Computed values

cubic SrTiO3 (Pm-3m) with Nb on 12.5% of the Ti sites (2.1×10²¹ cm⁻³), periodic array of neutral dopants, at the undoped r2SCAN lattice, no spin-orbit coupling
functional: HSE06 on r2SCAN geometries
remark: this method missed its lab check; forms that distort the whole host were lower
optical mass m_opt of the unperturbed host bands filled to the same electron concentration: 0.729 m0
unscreened plasma energy Ep for an equal density of conduction electrons in the frozen band structure of the undoped crystal: 1.99 eV

InAlP2, P-4m2 phase, with 3.12% of P replaced by Se (6.8 × 10^20 cm^-3), ordered alloy, neutral dopants in a periodic supercell, undoped r2SCAN lattice parameters, without SOC
functional: LAK on r2SCAN geometries
remark: the same calculation in HSE06 missed its lab check; the sampled k-points may miss some valleys
optical effective mass for the same electron doping modelled by a uniform neutralising background instead of dopants: 0.463 m0
bare plasma frequency ωp of the dopant-free host with equally many electrons in jellium: 1.42 eV

InAlP2 (P-4m2) with Te on 3.12% of the P sites (6.8×10²⁰ cm⁻³), ordered alloy, periodic array of neutral dopants, at the undoped r2SCAN lattice, no spin-orbit coupling
functional: TASK on r2SCAN geometries
remark: the same calculation in HSE06 missed its lab check; the sampled k-points may miss some valleys
optical effective mass for the same electron doping modelled by a uniform neutralising background instead of dopants: 0.472 m0
bare plasma frequency ωp of the dopant-free host with equally many electrons in jellium: 1.41 eV

Mg-doped AlAs (F-43m, 6.25% of Al sites substituted, 1.4×10²¹ cm⁻³), periodic charge-neutral doping, pristine r2SCAN lattice constants, SOC not included
functional: TASK on r2SCAN geometries
remark: the same calculation in HSE06 missed its lab check
hole optical mass from rigid-band filling of the pure host to the same carrier concentration: 0.575 m0
unscreened plasma energy of the undoped host in the rigid-band approximation at the same hole concentration: 1.81 eV

AlSb (space group F-43m) doped with 5.4×10²⁰ cm⁻³ Ge occupying 3.12% of the Sb sublattice, periodically repeated neutral impurity, at the pure host's r2SCAN+rVV10 lattice constants, SOC not included
functional: LAK on r2SCAN geometries
remark: the same calculation in HSE06 missed its lab check
hole optical mass from rigid-band filling of the pure host to the same carrier concentration: 0.421 m0
unscreened plasma energy of the undoped host in the rigid-band approximation at the same hole concentration: 1.32 eV

Mg-doped AlSb (F-43m, 6.25% of Al sites substituted, 1.1×10²¹ cm⁻³), periodically repeated neutral impurity, at the pure host's r2SCAN+rVV10 lattice constants, SOC not included
functional: r2SCAN meta-GGA
remark: the same calculation in HSE06 missed its lab check
hole optical mass from rigid-band filling of the pure host to the same carrier concentration: 0.443 m0
unscreened plasma energy of the undoped host in the rigid-band approximation at the same hole concentration: 1.83 eV

Sb-doped diamond (Fd-3m) with [Sb] = 1.4×10²¹ cm⁻³ (0.781 at.% on C sites), periodic charge-neutral doping, pristine r2SCAN lattice constants, SOC not included
functional: r2SCAN meta-GGA
remark: the same calculation in HSE06 missed its lab check
optical mass m_opt of the unperturbed host bands filled to the same electron concentration: 0.410 m0
unscreened plasma energy Ep for an equal density of conduction electrons in the frozen band structure of the undoped crystal: 2.16 eV

Mg-doped SiGe (F-43m, 6.25% of Si sites substituted, 1.5×10²¹ cm⁻³), ordered alloy, neutral dopants in a periodic supercell, undoped r2SCAN lattice parameters, without SOC
functional: LAK on r2SCAN geometries
remark: the same calculation in HSE06 missed its lab check
hole optical mass from rigid-band filling of the pure host to the same carrier concentration: 0.405 m0
unscreened plasma energy of the undoped host in the rigid-band approximation at the same hole concentration: 3.16 eV

Si3Ge:P (host space group P-4m2, [P] = 3.8×10²⁰ cm⁻³, 1.04% of Si sites), ordered alloy, neutral-dopant supercell, site adjacent to 4 Si atoms, cell held at the pristine r2SCAN lattice, -42m point symmetry at the site, spin-orbit coupling omitted
functional: HSE06 on r2SCAN geometries
remark: this method missed its lab check; another form is close in energy, and other methods may prefer it
optical mass m_opt of the unperturbed host bands filled to the same electron concentration: 0.422 m0
unscreened plasma energy Ep for an equal density of conduction electrons in the frozen band structure of the undoped crystal: 1.11 eV

2H polytype of MoTe2 (P63/mmc) with vanadium replacing 12.5% of the molybdenum (1.6×10²¹ dopant atoms per cm³), bulk layered material, ordered neutral dopants, lattice constants fixed at pristine r2SCAN+rVV10 values, SOC neglected
functional: r2SCAN on r2SCAN+rVV10 geometries
remark: the same calculation in HSE06 missed its lab check; the sampled k-points may miss some valleys
optical effective mass m*_opt of the dopant-free host with as many holes and a uniform neutralizing background: 1.44 m0
unscreened plasma energy of the undoped host at the same hole concentration with a jellium background: 1.25 eV

InAlP2 (P-4m2) with Cd on 3.12% of the Al sites (3.4×10²⁰ cm⁻³), ordered alloy, periodic array of neutral dopants, at the undoped r2SCAN lattice, no spin-orbit coupling
functional: LAK on r2SCAN geometries
remark: the same calculation in HSE06 missed its lab check
hole optical mass from rigid-band filling of the pure host to the same carrier concentration: 0.636 m0
unscreened plasma energy of the undoped host in the rigid-band approximation at the same hole concentration: 0.859 eV

Si-doped AlSb (F-43m, 6.25% of Sb sites substituted, 1.1×10²¹ cm⁻³), periodically repeated neutral impurity, at the pure host's r2SCAN+rVV10 lattice constants, SOC not included
functional: r2SCAN meta-GGA
remark: the same calculation in HSE06 missed its lab check
hole optical mass from rigid-band filling of the pure host to the same carrier concentration: 0.443 m0
unscreened plasma energy of the undoped host in the rigid-band approximation at the same hole concentration: 1.83 eV

3C-SiC (F-43m) with Be on 6.25% of the Si sites (3.0×10²¹ cm⁻³), periodic array of neutral dopants, at the undoped r2SCAN lattice, site symmetry -43m, no spin-orbit coupling
functional: TASK on r2SCAN geometries
remark: the same calculation in HSE06 missed its lab check; another form is close in energy, and other methods may prefer it
hole optical mass from rigid-band filling of the pure host to the same carrier concentration: 0.727 m0
unscreened plasma energy of the undoped host in the rigid-band approximation at the same hole concentration: 3.39 eV

Sb-doped cubic SrTiO3 (Pm-3m) with 12.5% of the Ti sites substituted (2.1×10²¹ cm⁻³), periodic charge-neutral doping, pristine r2SCAN lattice constants, SOC not included
functional: LAK on r2SCAN geometries
remark: the same calculation in HSE06 missed its lab check; forms that distort the whole host were lower
optical mass m_opt of the unperturbed host bands filled to the same electron concentration: 0.818 m0
unscreened plasma energy Ep for an equal density of conduction electrons in the frozen band structure of the undoped crystal: 1.88 eV

Se-doped AlSb (F-43m, 6.25% of Sb sites substituted, 1.1×10²¹ cm⁻³), periodically repeated neutral impurity, at the pure host's r2SCAN+rVV10 lattice constants, SOC not included
functional: r2SCAN meta-GGA
remark: the same calculation in HSE06 missed its lab check
optical mass m_opt of the unperturbed host bands filled to the same electron concentration: 0.414 m0
unscreened plasma energy Ep for an equal density of conduction electrons in the frozen band structure of the undoped crystal: 1.89 eV

heavily Sb-doped Si3Ge (P-4m2) with 1.04% substitution on the Si sublattice (3.8×10²⁰ cm⁻³), ordered (non-random) alloy, ordered array of neutral dopants, site adjacent to 2 Si and 2 Ge atoms, undoped-host r2SCAN cell, site point group C2v, SOC off
functional: HSE06 on r2SCAN geometries
remark: this method missed its lab check; another form is close in energy, and other methods may prefer it; the sampled k-points may miss some valleys
optical effective mass for the same electron doping modelled by a uniform neutralising background instead of dopants: 0.419 m0
bare plasma frequency ωp of the dopant-free host with equally many electrons in jellium: 1.11 eV